DFT results

According to hybrid DFT (HSE06), a neutral Zr vacancy (4-fold site) in Zr3Ge2 [P4/mbm] (30-atom cell, Zr-rich) (remark: doubtful: it includes the strain energy of another functional's geometry) has a defect formation energy of 3.35 eV. At the PBEsol+D3 level, the tetragonal Mg3Zn2In (110) surface [No. 123] (9.2 Å thick film) shows an electron work function of 3.81 eV.